Calculated properties

- β-gallium oxide, Li_i-N_O associate, charge +1, spin 1/2, on the O site with 3 Ga at a mean 1.87 Å, about C1 symmetry, nucleus: N with 3 Ga at 1.89 to 1.95 Å, part of the defect and with the most spin: DFT-HSE06 nitrogen-14 hyperfine interaction tensor eigenvalue closest to zero -6.81 MHz, ¹⁴N HFC principal value Aii (second largest in magnitude) -6.92 MHz, ¹⁴N HFC tensor principal value of greatest magnitude 118 MHz, core spin-polarisation contribution to the ¹⁴N Fermi contact term -41.8 MHz
- w-aluminum nitride, Zr_Al-Ge_Al associate, charge +1, spin 1/2, about Cs symmetry, nucleus: N with 1 Ge at 1.85 Å, 2 Al at 1.91 Å and 1 Zr at 2.24 Å, 2.24 Å from the atom with the most spin: DFT-HSE06 (remark: this charge is never the stable one; rough, as it's sensitive to the k-mesh) nitrogen-14 hyperfine interaction tensor eigenvalue closest to zero -0.31 MHz, ¹⁴N HFC principal value Aii (second largest in magnitude) -0.72 MHz, ¹⁴N HFC tensor principal value of greatest magnitude 1.60 MHz, core spin-polarisation contribution to the ¹⁴N Fermi contact term 0.56 MHz
- wurtzite GaN (space group P63mc), B on Ga's site next to Ca on Ga's site, charge 0, spin 1/2, about Cs symmetry, nucleus: N with 3 Ga at 1.96 Å, with the most spin: DFT-HSE06 nitrogen-14 hyperfine interaction tensor eigenvalue closest to zero -6.15 MHz, ¹⁴N HFC principal value Aii (second largest in magnitude) -6.26 MHz, ¹⁴N HFC tensor principal value of greatest magnitude 108 MHz, core spin-polarisation contribution to the ¹⁴N Fermi contact term -38.8 MHz
- hexagonal lanthanum oxide (space group P-3m1), N_O-N_O associate, charge +2, spin 1, on the O site with 6 La at a mean 2.73 Å and the O site with 4 La at a mean 2.39 Å, about Cs symmetry, nucleus: N with 1 N at 1.26 Å and 3 La at 2.46 to 2.61 Å, part of the defect, 1.26 Å from the atom with the most spin: DFT-HSE06 nitrogen-14 hyperfine interaction tensor eigenvalue closest to zero -12.6 MHz, ¹⁴N HFC principal value Aii (second largest in magnitude) 17.2 MHz, ¹⁴N HFC tensor principal value of greatest magnitude 20.7 MHz, core spin-polarisation contribution to the ¹⁴N Fermi contact term -20.4 MHz
- h-boron nitride, V_B, at the measured lattice, charge 0, spin 1/2, about C2v symmetry, nucleus: N with 2 B at 1.41 Å, 2.76 Å from the atom with the most spin: DFT-HSE06 (remark: may be spin-contaminated) nitrogen-14 hyperfine interaction tensor eigenvalue closest to zero -23.7 MHz, ¹⁴N HFC principal value Aii (second largest in magnitude) -28.0 MHz, ¹⁴N HFC tensor principal value of greatest magnitude -134 MHz, core spin-polarisation contribution to the ¹⁴N Fermi contact term 36.3 MHz
- beta-silicon nitride, Cd_Si, charge -1, spin 1/2, about Cs symmetry, nucleus: N with 3 Si at 1.74 to 1.77 Å, 2.87 Å from the atom with the most spin, mean of 2 alike: DFT-HSE06 nitrogen-14 hyperfine interaction tensor eigenvalue closest to zero 0.68 MHz, ¹⁴N HFC principal value Aii (second largest in magnitude) 0.69 MHz, ¹⁴N HFC tensor principal value of greatest magnitude 11.9 MHz, core spin-polarisation contribution to the ¹⁴N Fermi contact term -3.58 MHz